Simulation summary

tetragonal lithium lutetium fluoride (LiLuF$_4$) (space group #125) was studied in r²SCAN, where its formation energy equals -3.99 eV per atom.

tetragonal lanthanum dibromide (LaBr$_2$) (space group #139) was studied in rev-vdW-DF2, where its formation energy equals -1.86 eV per atom.